compound & system & method & remark & q_B(reacting O, TS) from Bader charge analysis [e] & q_B(reacting H, TS) from Bader charge analysis [e] & q_B(reacting Co, TS) from Bader charge analysis [e] & q_B(reacting C, TS) from Bader charge analysis [e] \\
\hline
amorphous SiO₂ film surface with an areal OH density of 4.1/nm² & reaction O-H* + CoCp2 → O-Co(C5H5)* + CpH (CoCp2 = bis(cyclopentadienyl)cobalt) at a full inhibitor layer of acetic acid (bound by AcOH + OH* → C2H3O2* + H2O; 3.4 per nm²), slab cell with a surface area of 1.45 nm² & r2SCAN+rVV10 & an unconfirmed saddle; one patch of a glass that a learned potential made; the slab has a lower form & -1.51 & 0.41 & 0.82 & -0.21 \\